First-principles data

K2NiF4-type Ca2GeO4 [I4/mmm] by evGW0 from r2SCAN => least direct gap by evGW0 7.02 eV
BaCd2O3 [Immm] by evGW0 from r2SCAN => least direct gap by evGW0 2.50 eV